At the PBEsol ΔSCF on r2SCAN+rVV10 geometries level, an O atom (in C2H3O2; bonded to C, and to Hf of the surface; one of 2 alike) of reacted acetic acid (split into C2H3O2 (on Hf) and H (on O)) on amorphous HfO2 with 6.7 F atoms/nm² (coverage 0.84 per nm²) (remark: its lab check passed, but had no case like this; one small patch, and a learned potential made the glass; the surface is metastable, as it has a lower form; other products may be lower) shows an O 1s core-level binding energy (CLBE, from the surface's pre-adsorption vacuum level, aligned to one measured peak) of 537.89 eV and an O 1s CLS relative to the substrate component of 2.12 eV.
According to HSE06 ΔSCF on r2SCAN+rVV10 geometries, a surface O atom (bonded to Si, and to Al of the adsorbate; 0.3 Å below the adsorbate-free surface's top heavy atom) beside the adsorbed product of the step O-AlMe(OiPr)* + O3 → O-Al(OiPr)(OOOMe)* (earlier: AlMe2(OiPr) monomer binds at O-H and loses Me as CH4) on hydroxylated α-cristobalite SiO2(101) (single silanols, 4.9 OH/nm²) (coverage 0.61 per nm²) (remark: its lab check passed, but had no case like this; the product may have lower forms) has an O 1s core-level binding energy (CLBE, from the surface's pre-adsorption vacuum level, aligned to one measured peak) of 537.11 eV and an O 1s CLS relative to the substrate component of -0.84 eV.
At the r2SCAN ΔSCF on r2SCAN+rVV10 geometries level, a surface O atom (bonded to 3 Al, and to Hf of the adsorbate; 0.1 Å below the adsorbate-free surface's top heavy atom; one of 3 alike) beside intact adsorbed HfCl4 on bare alpha-Al2O3 (0001) (coverage 0.73 per nm²) (remark: its lab check passed, but had no case like this; at best metastable, as a reacted form is lower) shows an O 1s core-level binding energy (CLBE, from the surface's pre-adsorption vacuum level, aligned to one measured peak) of 536.47 eV, an O 1s CLS relative to the substrate component of 1.13 eV, an O 1s initial-state shift vs. the substrate line of 1.24 eV and a relaxation contribution to the O 1s chemical shift with respect to the substrate peak of -0.11 eV.